compound & case & functional & remark & result \\
\hline
a bilayer of MoSSe (S-Mo-Se from the bottom) on MoSSe (Se-Mo-S from the bottom) in AbA BcB stacking & at -4% biaxial strain, sites lettered from the bottom, anions in capitals & r2SCAN+rVV10 & not checked against measurements & E_v(Γ) vs. top-surface vacuum level -5.182 eV; proportion of the valence-band-edge state localised in layer 1 from the bottom 48 %; proportion of the valence-band-edge state localised in layer 2 from the bottom 52 %; conduction band minimum at 0.53 of the way along Γ–K relative to the top vacuum level -3.837 eV; layer-resolved CBM weight (layer 1, numbered bottom to top) 59 %; layer-resolved CBM weight (layer 2, numbered bottom to top) 41 % \\
bare Mo(110) & Al atom (bonded to 3 H and N, and to 3 Mo of the surface) of intact adsorbed AlH3(NMe3), coverage 0.89 per nm² & PBEsol ΔSCF on r2SCAN+rVV10 geometries & its lab check passed, but had no case like this; its calibration, in a metal, may not carry over; at best metastable, as a reacted form is lower & binding energy of the Al 2p3/2 photoemission line (zero at the Fermi level, calibrated using one measured line) 73.15 eV \\
2L BN (parallel stacking, Ab Bc → Ab Ca sliding) & 1 GPa pressure applied perpendicular to the layers, first letter is the lowest site, anion sites in capitals & optB86b-vdW & not checked against measurements & maximum lateral force per unit area during interlayer sliding 358 MPa \\
solid V2(C8H6)(C5H5)2 (C8H6 has SMILES C1=CC2=CC=CC2=C1) & P21/c molecular crystal with 4 formula units in the primitive unit cell & rev-vdW-DF2 & the crystal's bond lengths may be wrong, to judge by measurements & V-C bond length (avg.) 2.263 angstrom; intermolecular d_min(C···H) 2.56 angstrom; shortest H···H contact between neighboring molecules 2.20 angstrom; shortest C···C contact between neighboring molecules 3.43 angstrom; intermolecular d_min(V···C) 4.22 angstrom \\
amorphous In-Ga oxide (In:Ga = 1:5) & In atom (neighbours O at 2.09, 2.12, 2.12, 2.20, 2.22 and 2.62 Å; nearest metal Ga at 2.93 Å; 3.94 Å from the defect) at an O vacancy with one H 3.3 Å away (charge 0; as H on metal; the missing O was bonded to 3 Ga; the metals nearest to the vacant site are Ga at 1.4 Å, Ga at 1.8 Å, Ga at 2.2 Å, Ga at 3.2 Å and Ga at 3.6 Å) & r2SCAN meta-GGA & a learned potential made the glass; this form is never the stable one in HSE06 & s-projected atomic spin population (PAW sphere) 0.001 electrons; l = 1 projected spin population in the atom's PAW augmentation sphere 0.000 electrons; local d spin magnetization in the PAW sphere 0.000 electrons \\
wurtzite-structured Zn0.67Mg0.33O(0001) thin film with molybdenum-terminated MoN(0001) top and bottom electrodes shorted together & t = 8 cation planes, ordered alloy with the scarcer cation in zigzag chains, MoN (NiAs structure) with in-plane lattice set to the film's, uniformly polarized & LDA on r2SCAN+rVV10 geometries & the same calculation in r2SCAN+rVV10 missed its lab check; an interface reacted; carriers spilled into the film in r2SCAN+rVV10, so barriers and fields reflect a pinned band edge, not the interface; includes any change in the interface's bonding & change in the interfacial barrier E_C − E_F on ferroelectric switching (P away from minus toward the electrode) 0.37 eV \\
thermal ALD of Ir on Ir(100) from Ir(C2H4)2Cp, then H2O & doses: 10 Pa for 2 s then 100 Pa for 10 s, with 5 s purges & a mean-field microkinetic model on r2SCAN+rVV10//rev-vdW-DF2 (worse than guessing on published processes) & this model missed its lab check; the model has no sink for the precursor's carbon, so any that stays limits growth; no growth of Ir, with solid C favoured; that may be false, as this functional puts deposition too far uphill & net Ir growth per cycle at 100 °C 0.00 atoms/nm²; net Ir growth per cycle at 200 °C 0.00 atoms/nm² \\
interstitial O near the SiO2/Si(001) interface & 0.4 Å on the Si side of interface 1, coordinated by 2 Si at charge +2 and by 2 Si at charge -2 & HSE06 hybrid DFT & one site in one model; one charge is only metastable; includes a wider rearrangement of the stack; the defect moves or rebonds away from this site; its depth differs with its charge; this method missed its lab check & ε(+2/+1) − E_VBM, Si -0.09 eV; trap depth below the Si conduction band, +2/+1 transition 1.22 eV; thermodynamic transition level ε(+2/+1) relative to the valence band maximum of amorphous SiO2 3.51 eV; separation between the amorphous SiO2 conduction-band edge and the +2/+1 trap level, E_C − E_t 3.97 eV; ε(+2/0) − E_VBM, Si -1.34 eV; trap depth below the Si conduction band, +2/0 transition 2.46 eV \\
amorphous multicomponent oxide with In, Ga and Zn cations in a mole ratio of 4:2:3 & O atom (neighbours Ga at 1.87 Å (which has 4 O), In at 2.13 Å (4 O), In at 2.28 Å (6 O), In at 2.40 Å (6 O); H at 2.15 Å; 2.15 Å from the defect) at an O vacancy with one H 2.2 Å away (charge -1; as H on metal; the missing O was bonded to 2 In and 2 Ga; the metals nearest to the vacant site are In at 1.5 Å, Zn at 1.7 Å, In at 2.3 Å, Ga at 2.8 Å and Ga at 3.7 Å) & r2SCAN meta-GGA & not checked against measurements; a learned potential made the glass; metals trap two of the electrons, and in HSE06 such forms are almost never as stable as charge +1; without the cell's charged background, about 0.2 eV higher per unit of positive charge; with the core hole its sign may differ & initial-state O 1s core-level binding energy shift relative to the O average in the defect-free film -0.04 eV; O 1s binding energy shift in the initial-state approximation, relative to the same atom without the defect -0.41 eV \\
amorphous In-Ga-Zn oxide (In:Ga:Zn = 2:3:1) & Ga atom (with a share of the trapped electrons; neighbours O at 1.87, 1.87 and 1.89 Å; nearest metal Ga at 2.64 Å; 1.59 Å from the defect) at an O vacancy (charge 0; the missing O was bonded to 1 In and 2 Ga; nearest metals Ga at 1.6 Å, Ga at 1.6 Å, In at 2.3 Å, Ga at 3.5 Å and Ga at 3.8 Å) & r2SCAN meta-GGA & not checked against measurements; a learned potential made the glass; with the core hole its sign may differ & initial-state Ga 1s core-level binding energy shift relative to the Ga average in the defect-free film 0.11 eV; Ga 1s binding energy shift in the initial-state approximation, relative to the same atom without the defect 0.33 eV \\
ZrSiO4 in non-crystalline form & one Ar atom, at one cell's bottleneck, in a ring of 3 Zr, 4 Si and 7 O atoms, centred 1.46 Å from the nearest atom of the undisturbed glass, closest contact Ar to O 2.47 Å & rev-vdW-DF2 on r2SCAN+rVV10 geometries & not checked against measurements; a learned potential made the glass; bonds of the glass change & gas permeation barrier, taken as the maximum insertion energy along the easiest path through the glass with respect to the free gas 3.08 eV; E_a for diffusion (highest transition state on the easiest route through the glass vs. the most stable site) 3.09 eV \\
activated complex in the gas-phase protolytic reaction between SiH(CH3)2(NH2) and NH3 that yields SiH(CH3)(NH2)2 and CH4 & singlet pathway & ωB97X-D3(BJ) & - & r(Si–C) for the bond being broken 2.38 angstrom; Mayer bond order of the breaking Si–C bond 0.51; r(H–N) for the bond being broken 1.17 angstrom; Mayer bond order of the breaking H–N bond 0.57; forming Si–N bond length 1.88 angstrom; Si–N Mayer bond order (forming bond) 0.69 \\